CaPbS2 (R-3m) by r2SCAN+rVV10+SOC => volume 24.7 Å³/atom